Simulation summary

Compound	Space group	Method	net spin moment [Bohr magnetons per atom]
Ca3ZrO5	#36	r2SCAN	0.00
Li11MgFe12Se12S12	#5	r2SCAN+rVV10	0.01
Pd5Te4	#12	r2SCAN+rVV10	0.00
Ba3SrCu2Se4	#1	r2SCAN	0.00